Simulation summary

Compound  Space group  Method  Density of states within about 0.4 eV of the Fermi level [states/eV per atom]
Hf₃ZnGa₃  C2/m, no. 12  MS1  0.490